## Nb2Ir2In in P4/mbm, (100) surface, 7.7 Å film
HSE results
remark: doubtful: it includes the strain energy of another functional's geometry
surface energy: 2.4 J/m²

## (11-20)-oriented Mn2FeCo surface in R3m, 3.6 Å film
GGA-PBEsol results
remark: doubtful
surface energy: 3.1 J/m²

## (100)-oriented ordered AlP0.2Sb0.8 surface in I-4, 4.7 Å film
GGA-PBEsol results
surface energy: 0.9 J/m²

## W8Ru in I4/mmm, (110) surface, 13.3 Å film
SCAN+rVV10 results
remark: doubtful: it includes the strain energy of another functional's geometry
surface energy: 3.9 J/m²

## (101)-oriented rutile iridium dioxide surface, 5.2 Å film
GGA-PBEsol results
surface energy: 1.9 J/m²

## (110)-oriented ScPtNiSn surface in F-43m, 9.0 Å film
r2SCAN+rVV10 results
surface energy: 1.4 J/m²

## (100)-oriented MgGa2GeN4 surface in I-42m, 11.4 Å film
r²SCAN results
surface energy: 3.3 J/m²

## (100)-oriented SrFe2NAs surface in Cmcm, 5.8 Å film
r²SCAN results
remark: doubtful: the reference from which the result counts may be unsound
surface energy: 1.0 J/m²

## (100)-oriented Fr4RbBr5 surface in Immm, 10.2 Å film
SCAN+rVV10 results
remark: doubtful: it includes the strain energy of another functional's geometry
surface energy: 0.2 J/m²

## (010)-oriented lead hafnium oxide surface in P2_1/m, 10.3 Å film
GGA-PBEsol results
surface energy: 0.8 J/m²

## (010)-oriented ordered Mg0.5Hg0.5S surface in Pna2_1, 12.2 Å film
r2SCAN+SOC results
remark: doubtful: it includes the strain energy of another functional's geometry
surface energy: 0.4 J/m²

## SrZn2P2 in P-3m1, (11-20) surface, 6.1 Å film
MACE-MPA-0 (machine-learned potential) results
surface energy: 0.7 J/m²

## (100)-oriented TaRuRhGe surface in I-4m2, 4.0 Å film
r²SCAN results
surface energy: 2.3 J/m²

## (110)-oriented Ti2WRh surface in P4/mmm, 4.4 Å film
r²SCAN results
surface energy: 2.5 J/m²

## Ti2RhN in R-3m, (11-20) surface, 5.8 Å film
HSE results
remark: doubtful: it includes the strain energy of another functional's geometry
surface energy: 2.4 J/m²

## Cu4Al in I4/m, (110) surface, 12.2 Å film
r²SCAN results
surface energy: 1.9 J/m²

## (110)-oriented La5Ag4Sn surface in P4/mmm, 10.5 Å film
r²SCAN results
surface energy: 0.8 J/m²

## (100)-oriented HfAgZn surface in P4/nmm, 7.8 Å film
HSE results
remark: doubtful: it includes the strain energy of another functional's geometry
surface energy: 1.6 J/m²

## (10-10)-oriented YNb2B6 surface in P6/mmm, 18.8 Å film
r2SCAN+SOC results
remark: doubtful: it includes the strain energy of another functional's geometry
surface energy: 3.7 J/m²

## V4W5 in C2/m, (001) surface, 19.5 Å film
MACE-MPA-0 (machine-learned potential) results
surface energy: 3.8 J/m²

## (10-11)-oriented Hf2C surface in R-3m, 11.1 Å film
r²SCAN results
surface energy: 2.5 J/m²

## (0001)-oriented Pd3AuSb8 surface in R-3, 11.3 Å film
PET-OMAD-S (machine-learned potential) results
surface energy: 1.0 J/m²

## (110)-oriented Li2CaBr4 surface in C2/m, 16.2 Å film
PET-MAD-S 1.6 (machine-learned potential) results
surface energy: 0.3 J/m²

## (10-10)-oriented Pt2Pd7 surface in P-62m, 6.6 Å film
HISS results
remark: doubtful: it includes the strain energy of another functional's geometry
surface energy: 1.5 J/m²

## SrAuAg2 in R3m, (11-20) surface, 9.3 Å film
HSE12s results
remark: doubtful: it includes the strain energy of another functional's geometry
surface energy: 0.7 J/m²

## Zr4PtAg in P4/mmm, (101) surface, 9.5 Å film
r2SCAN+SOC results
remark: doubtful: it includes the strain energy of another functional's geometry
surface energy: 1.9 J/m²

## (10-10)-oriented ZrCoGa surface in P-62m, 7.9 Å film
r²SCAN results
surface energy: 2.0 J/m²

## (11-20)-oriented SrHOBr surface in P6_3mc, 10.4 Å film
MS-PBEl results
remark: doubtful: it includes the strain energy of another functional's geometry
surface energy: 0.3 J/m²

## (100)-oriented MgPb4Se5 surface in C2/m, 12.2 Å film
HSEsol results
remark: doubtful: it includes the strain energy of another functional's geometry
surface energy: 0.4 J/m²

## (110)-oriented TiTaFeCo surface in F-43m, 4.2 Å film
EAM (force field) results
surface energy: 2.0 J/m²

## (10-10)-oriented YRh2Sn surface in P6_3/mmc, 3.8 Å film
PET-OMAD-S (machine-learned potential) results
surface energy: 1.7 J/m²

## (100)-oriented YbAg2Si2 surface in I4/mmm, 6.2 Å film
PET-OMat-S (machine-learned potential) results
surface energy: 1.2 J/m²